First-principles data

- UCeSr2O6 (P2_1/c): r²SCAN+U electron effective mass me* at 16° from c 2.0 m_0, effective mass of electrons along the crystallographic b axis 2.7 m_0, conduction-band effective mass 16° off the bc-plane normal 3.0 m_0
- VMgO3 (Cmcm): r²SCAN+U mh* along c 17 m_0
- Ga3AuCa2 (Cm): r2SCAN meta-GGA second-order elastic constant C46 11.2 GPa
- PuLiCs2At6 (Fm-3m): r²SCAN+rVV10 calculated electronic band gap 0.00 eV
- KBaAsS4 (P21/m): r²SCAN+rVV10 energy above the ground-state hull 0.0 meV atom⁻¹, atomization energy per atom 3.88 eV/atom, density 3.20 g cm⁻³
- Mn2Si (I4/mmm): r2SCAN meta-GGA mean net atomic charge of Mn from Bader analysis 0.15 e, mean net atomic charge of Si from Bader analysis -0.31 e
- Co3Zr2Sc (P4/mmm): r2SCAN meta-GGA ε′(633 nm) 11, imaginary permittivity ε″ at 633 nm 16
- ZnRu3 (P-6m2): r2SCAN meta-GGA DOS at the Fermi level 0.50 per eV per atom
- Ga10CuLa3 (Pmmm): r2SCAN meta-GGA bulk modulus 77 GPa
- VNa6H8 (Fm-3m): r2SCAN meta-GGA average spin moment per V atom including induced moments 3 μB
- Pd2PtGe (Fmmm): r2SCAN meta-GGA optical reflectivity R at 450 nm 56 %, optical reflectivity R at 550 nm 61 %, optical reflectivity R at 633 nm 61 %, optical reflectivity R at 650 nm 61 %
- AlPd8Sb2 (C2/m): r2SCAN meta-GGA n(Pd 4d) per atom summed over filled states 9.4, centroid of the occupied Pd 4d PDOS (EF = 0) -2.94 eV, n(Al 3p) per atom summed over filled states 2.1, centroid of the occupied Al 3p PDOS (EF = 0) -3.56 eV, n(Sb 5s) per atom summed over filled states 1.5, centroid of the occupied Sb 5s PDOS (EF = 0) -10.25 eV
- K2Ni(H2P2O7)2·2H2O (P-1): r²SCAN+U second-order elastic constant C11 70.0 GPa, second-order elastic constant C12 10.5 GPa, second-order elastic constant C13 5.5 GPa, second-order elastic constant C22 56.1 GPa, second-order elastic constant C23 16.0 GPa, second-order elastic constant C33 56.1 GPa
- InNiMg3 (Pmma): r2SCAN meta-GGA λ_dip (reflectance) 600 nm, reflectivity at the dip 67 %
- Ta2WSeS5 (Cm): r²SCAN+rVV10 DOS at the Fermi level 0.52 per eV per atom
- C14H9MnO7 (P-1): r²SCAN+rVV10 electron DOS effective mass 11 m_0, effective density of states for electrons at T = 300 K 9e+20 cm⁻³, energy separation between the two lowest conduction bands 0.13 eV, effective hole mass for density of states calculations 16 m_0, valence band effective density of states Nv at 300 K 1.6e+21 cm⁻³, ΔE(VB1–VB2) 0.01 eV
- Bi4In2MgBa2 (C2/m): HSE06 hybrid DFT calculated electronic band gap 0.00 eV
- C14H6CoKN2O8 (I4_1/a): r²SCAN+rVV10 second-order elastic constant C16 5.5 GPa
- In2SiO5 (Pnnm): r2SCAN meta-GGA modulus of rigidity (G) 47.2 GPa, elastic modulus 125 GPa, Poisson's ratio ν 0.32, density 4.90 g cm⁻³, bulk modulus (K) 109 GPa, universal anisotropy 0.55
- Sc6AsP2Se3 (C2/m): r2SCAN meta-GGA modulus of rigidity (G) 62.7 GPa, elastic modulus 153 GPa, Poisson's ratio ν 0.22, density 4.47 g cm⁻³, bulk modulus (K) 91.7 GPa, universal anisotropy 0.35
- LaYMg (I4mm): r2SCAN meta-GGA perceptual lightness L* 83, a* (CIELAB colour) -2, b* 0.00, C*ab 2
- Al2W5V (P-4m2): r2SCAN meta-GGA calculated electronic band gap 0.00 eV
- Ag2Ga2Bi (I4/mmm): r2SCAN meta-GGA perceptual lightness L* 90, a* (CIELAB colour) 1, b* 0.00, C*ab 1
- Ag2Y3RbTe6 (C2/m): r²SCAN+rVV10 energy above the ground-state hull 89 meV atom⁻¹, atomization energy per atom 4.13 eV/atom, density 5.30 g cm⁻³, formation enthalpy with spin-orbit coupling -1.187 eV/atom